[detailed balance with unit sticking on optB88-vdW//rev-vdW-DF2] CH3* on Al-terminated θ-CuAl2(001) (remark: the same calculation in rev-vdW-DF2 missed its lab check on binding energies): log10 of the desorption rate constant in s⁻¹ at 200 °C = -7.8, log10 of the desorption rate constant in s⁻¹ at 300 °C = -3.8, log10 of the desorption rate constant in s⁻¹ at 400 °C = -1.0
[detailed balance with unit sticking on r2SCAN+rVV10//rev-vdW-DF2] adsorbed CH3CN on Ir(111) (remark: the same calculation in rev-vdW-DF2 missed its lab check on binding energies): log10 of the desorption rate constant in s⁻¹ at 200 °C = 0.6, log10 of the desorption rate constant in s⁻¹ at 300 °C = 3.5, log10 of the desorption rate constant in s⁻¹ at 400 °C = 5.5